DFT results

compound	space group	method	theoretical bandgap energy [eV]
orthorhombic NbPt₂Rh₂TiZn₂	C222, No. 21	PBEsol+SOC	0.0